Computed values

Q: What does LAK on r2SCAN geometries give for a Zn atom (bonded to 5 O at 1.95 to 2.21 Å) in amorphous mixed oxide of indium, gallium and zinc in the atomic proportions 1:2:1 (quenched, defect-free, sample ID 2) (remark: such values missed their lab check; a learned potential made the glass)?
A: The quadrupole coupling C_Q of ⁶⁷Zn is -22.8 MHz.

Task: estimate the LAK on r2SCAN geometries result for a Zn atom (bonded to 4 O; 3.02 Å from the defect) at interstitial H (charge -1; as a hydroxyl; nearest metals Ga at 2.3 Å, Zn at 2.5 Å, Ga at 2.7 Å, Ga at 2.8 Å and Zn at 3.0 Å) in low-density amorphous InGaZnO4 (4.75 g/cm³) (remark: such values missed their lab check; a learned potential made the glass; it may ionize in a larger cell; metals trap two of the electrons, and in HSE06 such forms are almost never as stable as charge +1; includes a lasting rearrangement of the glass).
Answer: quadrupole coupling C_Q of ⁶⁷Zn -28.1 MHz